Computed values

When MnPd2Co [I4/mmm] is calculated with PBEsol+DMFT, the largest paramagnetic-state d-shell local moment at long times is 3.890 μB and the largest equal-time local magnetic moment of any d shell is 3.991 μB. We ran SevenNet-0 (machine-learned potential) on Ce₂N₂Cl₅ [Cmmm, #65] and found that its Hill shear modulus is 8.74 GPa, its E_Hill is 23.11 GPa, its VRH Poisson's ratio is 0.322, its isotropic aggregate V_P is 3.331 km s⁻¹, its transverse wave speed c_T in a polycrystalline solid is 1.707 km s⁻¹ and its elastic-constant Debye temperature T_D is 183.5 K. We ran MACE-MPA-0 (machine-learned potential) on Ca2Pd2Zn [Immm] and found that its V/N is 21.9 Å³/atom. We ran SCAN on MgTiRh4Zn2 [P4/mmm] (remark: doubtful: it includes the strain energy of another functional's geometry) and found that its enthalpy of formation is -0.71 eV per atom. We ran r2SCAN-L on CaLu₂O₄ [Fd3̄m, #227] and found that its theoretical smallest direct gap is 3.943 eV. We ran HSEsol on NbRu₅Ge₄ [P4/mmm, #123] and found that its density of states within about 0.2 eV of the Fermi energy is 0.319 states/eV per atom. We ran DFT-PBEsol on willemite-type Zn₂GeO₄ (under uniaxial strain of -2% in the [0001] direction) and found that its lowest ω_opt(Γ) (< 0 if imaginary) is 61.72 cm⁻¹. When C₁₄H₁₂N₂S₄ [P1̄, #2] (under 2 GPa) is calculated with HISS, the theoretical energy band gap is 1.98 eV. When Ti₂TaIr [Ama2, #40] is calculated with DFT-PBEsol, the enthalpy of formation is -0.57 eV per atom. When SiAs [R3m, #160] is calculated with r2SCAN+D3(BJ), the Hill shear modulus is 27.78 GPa, the E_Hill is 67.39 GPa, the elastic tensor component C11 is 159.4 GPa, the elastic tensor component C12 is 33.09 GPa and the elastic tensor component C13 is 9.79 GPa. When La2IrRu2Ni [C2/m] is calculated with optPBE-vdW, the V/N is 18.8 Å³/atom. We ran r2SCAN+D3(BJ) on 3R-Lu₂CCl₂ (under uniaxial strain of -1% in the [11̄00] direction) and found that its mean transverse normal strain is 0.168 %.